r²SCAN+D3(BJ) predicts that TaS2IBr [P-1, No. 2] (remark: without LO-TO splitting) has a highest-frequency Γ mode without LO–TO splitting of 585 cm-1.
HSE gives In5AgLa [P4/mmm, No. 123] a D(E) averaged from about 0.2 eV below to about 0.2 eV above EF of 0.367 states/eV per atom, a GH of 23.53 GPa, a Hill Young's modulus EH of 61.54 GPa, an elastic constant C11 of 87.71 GPa, an elastic constant C12 of 24.52 GPa and an elastic constant C13 of 42.12 GPa.
GGA-PBEsol gives cubic zirconium monocarbide (-1% uniaxial strain along [111]) a lowest q = 0 optical phonon frequency ν_opt (minus sign if imaginary) of 439.4 cm-1.
HSE predicts that SiC [C2/m] has a calculated electronic band gap of 1.02 eV. When SiC (4H, P63mc) is measured, the band gap is 3.26 eV (below 5 K).